HSE06 hybrid DFT predicts that rhombohedral Lu6O12W (R-3, rhombohedral) has a volume of 13 Å³ per atom. HSEsol predicts that monoclinic Ge8Sb15SeZn8 (C2, monoclinic) has a volume of 28 Å³ per atom.